We ran r²SCAN on an isolated Cu impurity in Co14Al (#136) and found that its heat of solution of Cu is -0.13 eV, its heat of solution of Cu at saturation is -0.13 eV, its change of volume by one atom of Cu is -1.3 Å³ and its excess of the heat at saturation over that from the element is 0.00 eV.